Calculated properties

CuAu-I GaAlAs2, Pd on the Al site (Pd_Al), an ordered alloy by HSE06 → PL FWHM (300 K, electron capture, initial charge 0) 0.26 eV
c-BAs, vanadium on the B site by HSE06 (remark: this method missed its lab check on levels) → spectral width of the emission at T = 300 K (h⁺ capture, initial q = -1) 0.19 eV
MgZn7Se8 (space group F-43m), Cu on Zn's site, an ordered alloy, on the 4b site with 4 Se neighbours at a mean 2.47 Å by HSE06 (remark: this method missed its lab check on levels) → PL FWHM (300 K, electron capture, initial charge 0) 0.25 eV
ScAl7N8 (scandium aluminum nitride) (space group Cm, no. 8), Er on the Sc site (Er_Sc), an ordered alloy by HSE06 → PL FWHM (300 K, electron capture, initial charge +1) 0.59 eV
InAl7N8 (indium aluminum nitride) (space group Cm, no. 8), Ba on the In site (Ba_In), an ordered alloy by HSE06 (remark: not checked against measurements) → PL FWHM (300 K, electron capture, initial charge 0) 0.58 eV
Aurivillius-phase SrBi2Ta2O9 (space group Cmc21), Mo on Ta's site by HSE06 → spectral width of the emission at T = 300 K (h⁺ capture, initial q = 0) 0.71 eV
cubic BN, Pt on the B site (Pt_B) by HSE06 → spectral width of the emission at T = 300 K (h⁺ capture, initial q = -1) 0.59 eV
InAl3P4 (indium aluminum phosphide) (space group P-43m, no. 215), Co on the Al site (Co_Al), an ordered alloy by DD-RSH-CAM (remark: this method missed its lab check on levels) → PL FWHM (300 K, electron capture, initial charge 0) 0.24 eV
HfZrO4 (hafnium zirconium oxide) (space group Cmmm, no. 65), Pt on the Hf site (Pt_Hf) by HSE06 (remark: a charge may not be stable) → spectral width of the emission at T = 300 K (h⁺ capture, initial q = -1) 0.82 eV
MgZnSe2 (magnesium zinc selenide) (space group P-4m2, no. 115), Re on the Mg site (Re_Mg), an ordered alloy by DD-RSH-CAM → spectral width of the emission at T = 300 K (h⁺ capture, initial q = 0) 0.38 eV
Dy2O3 (dysprosium sesquioxide) (space group Ia-3, No. 206), Cu on the Dy site, site 8a, first coordination shell 6 × O, average site–O distance 2.28 Å by HSE06 (remark: this method missed its lab check on levels) → spectral width of the emission at T = 300 K (h⁺ capture, initial q = -2) 0.78 eV
MgZnO2 (space group Pmc21), Pb on Zn's site, an ordered alloy by DD-RSH-CAM → PL FWHM (300 K, electron capture, initial charge +2) 0.70 eV
rhombohedral LaAlO3, Gd on the Al site (Gd_Al) by HSE06 → PL FWHM (300 K, electron capture, initial charge +1) 0.76 eV
AlSb (space group F-43m), Pt on Al's site by HSE06 → PL FWHM (300 K, electron capture, initial charge 0) 0.24 eV
HfSiO4 (space group I4_1/amd, no. 141), C on the Hf site (C_Hf) by DD-RSH-CAM → spectral width of the emission at T = 300 K (h⁺ capture, initial q = -1) 1.27 eV